Simulation summary

r²SCAN gives Ba2Ni2Br [P-6m2] (remark: the magnetic order is undecided) a largest atomic moment of 0.40 μB, a magnetisation of 0.04 T, a size of the spin polarisation at Fermi level of 21 % and a lead of parallel spins over the best other order of 0.0 meV per magnetic atom.
r²SCAN predicts that CrMn3NiSb4 [Pm] has a largest atomic moment of 3.99 μB, a magnetisation of 0.96 T, a size of the spin polarisation at Fermi level of 51 % and a lead of parallel spins over the best other order of 8 meV per magnetic atom.
r²SCAN predicts that Y2Ru2I [P-6m2] (remark: the magnetic order is undecided) has a largest atomic moment of 0.52 μB, a magnetisation of 0.10 T, a size of the spin polarisation at Fermi level of 14 % and a lead of parallel spins over the best other order of 1 meV per magnetic atom.
r2SCAN+U gives RbCoO2 [I-42d] a largest atomic moment of 2.73 μB and a magnetisation of 0.00 T.
r2SCAN+rVV10 predicts that Ba2ThP2 [P-3m1] has a largest atomic moment of 0.11 μB, a magnetisation of 0.02 T and a size of the spin polarisation at Fermi level of 36 %.
r2SCAN+rVV10 predicts that BaNiN [P4_2/mmc] has a largest atomic moment of 0.10 μB, a magnetisation of 0.03 T and a size of the spin polarisation at Fermi level of 7 %.
r²SCAN predicts that UCu4Si2 [Cmmm] has a largest atomic moment of 2.28 μB, a magnetisation of 0.00 T, a size of the spin polarisation at Fermi level of 0.0 % and a lead of parallel spins over the best other order of -50 meV per magnetic atom.
r²SCAN predicts that NbFeSi [Pnma] has a largest atomic moment of 2.35 μB, a magnetisation of 0.00 T, a size of the spin polarisation at Fermi level of 0.0 % and a lead of parallel spins over the best other order of -66 meV per magnetic atom.
r2SCAN+rVV10 predicts that PaIn3 [Pm-3m] has a largest atomic moment of 1.02 μB, a magnetisation of 0.00 T, a size of the spin polarisation at Fermi level of 0.0 % and a lead of parallel spins over the best other order of -11.7 meV per magnetic atom.
r2SCAN+U predicts that CuCrO4 [I-4] (remark: the magnetic order is undecided) has a largest atomic moment of 0.63 μB, a magnetisation of 0.14 T and a lead of parallel spins over the best other order of 0.0 meV per magnetic atom.
r²SCAN predicts that Y3S7 [Im-3m] has a largest atomic moment of 0.31 μB, a magnetisation of 0.08 T, a size of the spin polarisation at Fermi level of 64 % and a lead of parallel spins over the best other order of 17 meV per magnetic atom.
r²SCAN predicts that LuScCo2Ni2 [Imm2] has a largest atomic moment of 1.43 μB, a magnetisation of 0.31 T, a size of the spin polarisation at Fermi level of 46 % and a lead of parallel spins over the best other order of 10 meV per magnetic atom.